DFT results

With rev-vdW-DF2, we obtain for O adatom on Mo(321) precovered with 9.0 CO per nm² (1.11 nm² of surface per periodic cell) (remark: the layer rearranges into a higher form than its reference, and a lower one may exist; the layer has a lower arrangement that the search missed; the search may have missed a lower arrangement of the layer) a shortest bond from adsorbate O to surface Mo of 1.96 Å.